compound & symmetry & case & functional & remark & result \\
\hline
YPt$_4$GaAl$_2$ & R$\bar{3}$m, no. 166 & $\mathrm{Pb_{Ga}}$ center, 1 in 4 & r2SCAN+rVV10 & - & density of states within about 0.4 eV of the Fermi level 0.246 states/eV per atom \\
CrRh$_2$Ni$_5$ & Pbam, no. 55 & neutral $\mathrm{Va_{Ni}}$ center (site 1 of 3), 32-atom cell & HSEsol & - & density of states within about 0.4 eV of the Fermi level 0.420 states/eV per atom; spin polarisation near the Fermi level -13.63 %; largest spin moment on one atom 3.059 μB \\
La$_3$Pt$_8$Ni & R$\bar{3}$m, no. 166 & $\mathrm{Y_{La}}$ center (20-fold site), 1 in 12 & r2SCAN & - & density of states within about 0.4 eV of the Fermi level 0.643 states/eV per atom \\
LiRuO$_3$ & C2/m, no. 12 & - & HSE06 & - & density of states within about 0.4 eV of the Fermi level 0.236 states/eV per atom; shear modulus (Hill average) 60.77 GPa; Young's modulus (Hill average) 154.1 GPa; Poisson's ratio (Hill average) 0.268 \\
ZrMoAl$_6$ & P4/mmm, no. 123 & - & HSE06 & - & density of states within about 0.4 eV of the Fermi level 0.206 states/eV per atom \\
W$_3$Ag & Pm$\bar{3}$m, no. 221 & vanadium on the W site, 1 in 24 & r2SCAN & - & density of states within about 0.4 eV of the Fermi level 0.588 states/eV per atom \\
Ba3CaMg4 & P4/mmm & In substituting for Mg (9-fold site), 1 in 16 & BEEF-vdW & - & density of states within about 0.4 eV of the Fermi level 0.941 states/eV per atom \\
TaMoS$_3$Se & P3m1, no. 156 & $\mathrm{As_{Se}}$ center (next to 3 Ta), 1 in 6 & r2SCAN+D3(BJ) & - & density of states within about 0.4 eV of the Fermi level 0.360 states/eV per atom \\
MnPd$_{10}$ & C2/m, no. 12 & - & HSE06 & - & density of states within about 0.4 eV of the Fermi level 0.573 states/eV per atom; spin polarisation near the Fermi level -61.20 %; largest spin moment on one atom 4.427 μB \\
L12 TiPt$_3$ & Pm$\bar{3}$m, no. 221 & $\mathrm{Al_{Pt}}$ center, 1 in 24 & HSE06 & - & density of states within about 0.4 eV of the Fermi level 0.534 states/eV per atom \\
Ta$_7$GeCo$_4$ & Imma, no. 74 & far pair & HSE06 & doubtful: the average over energy may be far from the value at the Fermi level itself, and can even change the other way & density of states within about 0.4 eV of the Fermi level 0.625 states/eV per atom \\
Ni$_6$AuCu$_2$Sn$_3$ & I4/mmm, no. 139 & neutral $\mathrm{Va_{Ni}}$ center (8-fold site), 24-atom cell & r2SCAN & - & density of states within about 0.4 eV of the Fermi level 0.558 states/eV per atom \\
Si$_2$C & P2/m, no. 10 & neutral $\mathrm{Va_{C}}$ center (next to 1 C), 24-atom cell & GFN1-xTB (tight binding) & doubtful: it relaxed to a cell whose proportions differ from the given one's by over 8% & density of states within about 0.4 eV of the Fermi level 0.271 states/eV per atom \\
RhZn7 & Fm-3m & neutral C interstitial, 32-atom cell & r2SCAN+SOC & - & density of states within about 0.4 eV of the Fermi level 0.281 states/eV per atom \\
Zr$_2$TiMo$_3$N$_6$ & P312, no. 149 & - & r2SCAN & - & density of states within about 0.4 eV of the Fermi level 0.337 states/eV per atom \\
W$_3$Se$_2$ & I4/mmm, no. 139 & - & HSE06 & - & density of states within about 0.4 eV of the Fermi level 0.539 states/eV per atom \\
Ca$_2$YAl$_9$ & R$\bar{3}$m, no. 166 & neutral $\mathrm{Va_{Al}}$ center (site 1 of 3), 48-atom cell & MS0 & - & density of states within about 0.4 eV of the Fermi level 0.393 states/eV per atom \\
L12 NbRu$_3$ & Pm$\bar{3}$m, no. 221 & $\mathrm{Cr_{Nb}}$ center, 1 in 8 & r2SCAN+rVV10 & - & density of states within about 0.4 eV of the Fermi level 1.009 states/eV per atom \\
PtPdNi$_2$Si$_2$ & P4mm, no. 99 & neutral $\mathrm{Si_{Pt}}$ center, 24-atom cell & r2SCAN & - & density of states within about 0.4 eV of the Fermi level 0.303 states/eV per atom \\
Hf$_2$Zr$_2$NbS$_{10}$ & P3m1, no. 156 & - & HSE06+D3(BJ) & - & density of states within about 0.4 eV of the Fermi level 0.155 states/eV per atom \\
Nb$_3$Se$_4$ & P6$_3$/m, no. 176 & - & HSE06 & - & density of states within about 0.4 eV of the Fermi level 0.294 states/eV per atom \\
PdNb2S4Se2 & C2/m & - & optB86b-vdW & - & density of states within about 0.4 eV of the Fermi level 0.180 states/eV per atom \\
Ti$_6$In$_2$N & P$\bar{3}$m1, no. 164 & neutral $\mathrm{Va_{In}}$ center, 27-atom cell & r2SCAN & - & density of states within about 0.4 eV of the Fermi level 1.154 states/eV per atom \\
PtCu$_2$Al & I$\bar{4}$m2, no. 119 & $\mathrm{Si_{Al}}$ center, 1 in 8 & r2SCAN+SOC & - & density of states within about 0.4 eV of the Fermi level 0.337 states/eV per atom \\